First-principles data

Crystal, Symmetry, Case, Theory, Remark, Result
rutile SnO2, -, "N–N complex (N_O–N_O), charge 0, spin 1, about C2h symmetry, nucleus: O with 3 Sn at 2.06 to 2.08 Å, 2.92 Å from the atom with the most spin, mean of 4 alike", HSE06, -, integrated p spin density inside the atomic PAW sphere 0.017 electrons
amorphous In-Zn-O with In:Zn = 5:1, -, "Zn atom (neighbours O at 1.90, 1.92 and 1.95 Å; H at 1.74 Å; nearest metal In at 2.84 Å; 1.74 Å from the defect) at interstitial H (charge -1; as H on metal; nearest metals Zn at 1.7 Å, In at 2.2 Å, In at 2.4 Å, Zn at 3.1 Å and In at 3.1 Å)", HSE06 ΔSCF on r2SCAN geometries, "not checked against measurements; a learned potential made the glass; usually not the lowest form at this charge; includes a lasting rearrangement of the glass; without the cell's charged background, about 0.2 eV higher per unit of positive charge", "Zn 2p chemical shift in binding energy, referenced to the average of all Zn sites in the defect-free film 0.02 eV"
InAl3P4, P-43m, "Ge on Al's site, an ordered alloy", r²SCAN, -, unpaired electron count at charge +1 0.0; unpaired electron count at charge 0 1
gaseous MoO2Cl(OMe), -, name: chloro(methoxo)dioxomolybdenum, G0W0@ωB97X-D3(BJ)//ωB97X-D3(BJ), not checked against measurements, "vertical ionization energy from occupied level 1 (counted from the HOMO, degenerate levels as one) 11.7 eV; vertical ionization energy from occupied level 2 (counted from the HOMO, degenerate levels as one) 12.1 eV; vertical ionization energy from occupied level 3 (counted from the HOMO, degenerate levels as one) 13.0 eV; vertical ionization energy from occupied level 4 (counted from the HOMO, degenerate levels as one) 13.8 eV; vertical ionization energy from occupied level 5 (counted from the HOMO, degenerate levels as one) 14.1 eV; vertical ionization energy from occupied level 6 (counted from the HOMO, degenerate levels as one) 14.4 eV"
SiHBr adsorbed on Si-terminated HfSi(210) (axes b < c < a), -, -, RPBE//rev-vdW-DF2, the same calculation in rev-vdW-DF2 missed its lab check, "ΔE_form with SiH4, HBr and H2 gases as the energy reference -1.11 eV"
bilayer of H-MoSTe (S-Mo-Te from the bottom) in AbA CaC stacking, -, "atomic planes listed from the bottom, A/B/C for anions and a/b/c for cations", r2SCAN+rVV10, "not checked against measurements; rough, as the gap is nearly or fully closed; a negative gap means that bands overlap", calculated band gap 0.0 eV
hydroxyl-terminated monoclinic HfO2(-111) with 2.3 terminal and 2.3 bridged OH per nm², -, "band of the antisymmetric Si-Cl stretch of Cl bonded to Si (2 modes per cell) at the reacting site after the step O-H* + Si2Cl6 → O-Si(SiCl3)Cl2* + HCl (SiCl3 = trichlorosilyl), computational cell 1.3 nm² in area", r2SCAN+rVV10, such values missed their lab check in r2SCAN+rVV10; the product may have lower forms, intensity-weighted ⟨ν̃_harm⟩ 570 cm-1; vibrational wavenumber in the harmonic approximation with hydrogen exchanged for deuterium 572 cm-1
ordered Ga0.75Al0.25P, "P-43m, no. 215", "Ca on the Ga site (Ca_Ga), chemically ordered alloy", DD-RSH-CAM, this method missed its lab check on levels, ZPL of the conduction-band-to-defect transition (initial charge state 0) 1.99 eV; reorganization energy for electron capture by the q = 0 defect 0.22 eV; mean phonon energy ħω for electron capture at q = 0 29 meV; lower limit on the Huang–Rhys factor for electron capture by a center of charge 0 7.8; classical ΔE_b for nonradiative electron capture at charge 0 3.54 eV; photoluminescence peak energy for radiative recombination of a conduction-band electron with the defect in charge state 0 1.77 eV
diffusion of the interstitial N along the coincidence interface of C54 TiSi2(001) with Si-terminated 3C-SiC(111), -, "coincidence cell of 3:7 surface cells, in-plane misorientation 10.7°, SiC slab strained by 1.6% and 1%, a axis shortest and c axis longest", RPBE, the same calculation in r2SCAN missed its lab check; an idealized interface, "migration barrier E_m, [110] direction 2.35 eV; E_m in the plane, perpendicular to [110] 2.35 eV; lowest-direction migration energy relative to bulk 1.53 eV; migration barrier in the easiest direction minus the bulk's, plus the segregation energy -0.85 eV"
sinoite (Si2N2O), -, "C–B complex (C_N–B_Si), charge -1, spin 1/2, about C1 symmetry, nucleus: B with 1 O at 1.49 Å, 2 N at 1.60 Å and 1 C at 1.63 Å, part of the defect, 1.63 Å from the atom with the most spin", r2SCAN on HSE06 geometries, in a test radical the isotropic part was over 25% off the all-electron value, isotropic ¹¹B hyperfine coupling constant -25.9 MHz; ¹¹B anisotropic hyperfine constant b (A∥ = a + 2b) 1.40 MHz
Ni3Al, "Pm-3m, no. 221", "P interstitial defect (P_i), in equilibrium with PH3 and H2 at 1 bar each, compound phases excluded", PBEsol on rescaled r2SCAN geometries, "not checked against measurements; run without spin, though r2SCAN would give the crystal moments; beyond the dilute limit, so only a formal value", log10 of the equilibrium concentration of dissolved P in atoms per host atom at 100 °C -0.1; log10 of the equilibrium concentration of dissolved P in atoms per host atom at 400 °C -0.2; log10 of the equilibrium concentration of dissolved P in atoms per host atom at 800 °C -0.1
α-cristobalite SiO2(101) with 4.9 single silanols per nm², -, "band of the O-H stretch of hydrogen-bonded OH bonded to Si (the lower in wavenumber of 2 such; 2 modes per cell) at the reacting site after the step Ge-O-H* + HfCl4 → Ge-O-HfCl3* + HCl (earlier: GeCl4 binds at O-H and loses Cl as HCl, then H2O replaces the grafted group's Cl with OH, releasing HCl (three times)), 1.6 nm² cell", r2SCAN+rVV10, such values missed their lab check in r2SCAN+rVV10; the product may have lower forms, lowest harmonic frequency in the band 3486 cm-1; harmonic vibrational frequency of the band's highest mode 3506 cm-1
clean Ta(110), -, "surface Ta atom (bonded to 10 Ta, and to B and Cl of the adsorbate; 0.1 Å above the adsorbate-free surface's top heavy atom; Ta-Ta 2.77 to 3.38 Å, Ta-adsorbate B 2.59 Å, Ta-adsorbate Cl 2.66 Å) beside reacted BCl3 (split into BCl (on Ta) and 2 × Cl (on Ta)), coverage 0.81 × 10¹⁴ cm⁻²", r2SCAN on r2SCAN+rVV10 geometries, other products may be lower, Ta Bader charge (ground state) 0.35 e; atoms-in-molecules (AIM) charge on Ta with the core vacancy present and its charge counted -0.35 e
V_Si near the interface of HfO2/SiO2 on Si(110), -, "4.4 Å inside the Si from Si/SiO2 interface 1 (top (110) face of Si), site with 4 bonds to Si", HSE06, one site in one model; a nearby site is lower; a lower state of another sort isn't counted; this method missed its lab check, "defect level for the vertical transition from charge -1 to -2, measured from the silicon valence band edge 1.22 eV; structural relaxation energy after vertical charging, q = -1 to q = -2 0.31 eV; defect level for the vertical transition from charge -2 to -1, measured from the silicon valence band edge 0.64 eV; structural relaxation energy after vertical charging, q = -2 to q = -1 0.27 eV; offset ΔQ of the potential energy minima in the configuration coordinate diagram, -1/-2 2.6 amu^½ Å"
amorphous InGaZnO4 with 6.9 OH per nm², -, "reaction O-H* + SiHCl3 → O-SiHCl2* + HCl (first ligand exchange), 1.16 nm² cell", HSE06-D3(BJ)//r2SCAN+rVV10, r2SCAN+rVV10 missed its lab check on barriers; a higher saddle may lie on the way; one patch of a glass that a learned potential made, E_TS relative to the separated reactants -0.42 eV; E(TS) − E(adsorbed products) 0.86 eV
amorphous In-Ga-Zn oxide (In:Ga:Zn = 5:1:6), -, "Ga atom (bonded to 5 O; to 4 O without the defect; 2.43 Å from the defect) at interstitial H (charge +1; as a hydroxyl; nearest metals Ga at 2.4 Å, In at 2.6 Å, Zn at 2.9 Å, In at 3.1 Å and In at 3.2 Å)", r²SCAN, "not checked against measurements; a learned potential made the glass; without the cell's charged background, about 0.2 eV higher per unit of positive charge; with the core hole its sign may differ", initial-state contribution to the Ga 1s binding energy shift from the average over Ga atoms in the defect-free film 0.14 eV; defect-induced initial-state shift in the Ga 1s binding energy of the same atom -0.07 eV